monoclinic NaLa2AgTe4 (space group P2/m) | HSE06 | average of the 6 shortest interatomic distances from the Ag site 3.181 Å